Computed values

Calculations on Mo3CuAl4 (P4/mmm) with PET-OMAD-S (machine-learned potential) yield a bulk modulus of 172 GPa.
With r2SCAN meta-GGA, we obtain for Ti4As4Te3Se (C2) a density of states within about 0.4 eV of the Fermi level of 0.214 states/eV per atom, a highest zone-centre vibration of the computed cell of 299.8 cm⁻¹ and an energy of mixing from TiAsTe and TiAsSe in the Immm structure of 12.81 meV/atom.
With HSE06 hybrid DFT, we obtain for NbPtZn (Cmcm) (remark: doubtful: it relaxed to a cell whose proportions differ from the given one's by over 8%) a density of states within about 0.2 eV of the Fermi level of 0.303 states/eV per atom.
Calculations on GaAl2N3 (I-4m2) with DFT-LDA yield a volume of 10.7 Å³/atom.
With r2SCAN meta-GGA, we obtain for Rb2NaLi3H6 (C2) a volume of 14.5 Å³/atom.
With HISS, we obtain for SrPtBi2 (Cmmm) a volume of 29.4 Å³/atom.
With PBEsol+SOC, we obtain for CaZrCo2 (P4/mmm) (on the lattice of CaZrIr2) a density of states within about 0.2 eV of the Fermi level of 0.713 states/eV per atom, a largest spin moment on one atom of 0.514 μB and a largest orbital moment on one atom, in size of 0.025 μB.
With r²SCAN+D3(BJ), we obtain for SrAg6F8 (R-3) (remark: doubtful) a mean electronic relative permittivity of 3.393 and a long-wavelength refractive index (mean over directions) of 1.842.
With r2SCAN meta-GGA, we obtain for IrRh2Al4 (Cmmm) an energy of formation of -0.97 eV/atom.
With HSE06 hybrid DFT, we obtain for TaNb5Ru2 (I4/mmm) a calculated band gap of 0.00 eV.
Calculations on LiMgPtAs (F-43m) with DFT (PBEsol) yield an energy of formation of -0.59 eV/atom.
With DFT (PBEsol), we obtain for Mo6RuAg (Pm-3) an energy of formation of 0.22 eV/atom.
With r²SCAN-L, we obtain for BaAgO2 (P4/mmm) a density of states within about 0.4 eV of the Fermi level of 0.218 states/eV per atom.
Calculations on Co3Ni (Pm-3m) (at 6 GPa) with r2SCAN meta-GGA yield a volume of 10.4 Å³/atom.
Calculations on Sr4Al6O12Te (I-43m) with HSE06 hybrid DFT yield a calculated smallest direct gap of 3.830 eV.
Calculations on Sc2AgIn (Fm-3m) with r2SCAN meta-GGA yield an energy of formation of -0.44 eV/atom.